First-principles data

Compound	Symmetry	Theory	V/N [Å³/atom]
tetragonal In1 Ni2 U2	No. 127	r²SCAN	19.7
tetragonal Rh2 Sn1 Zr2	No. 127	r²SCAN	18.6
rhombohedral Cl9 Cs2 K1 Mn3	No. 160	r2SCAN+U+rVV10	26.7
GeI2O6F2	P21	r2SCAN+rVV10	13.2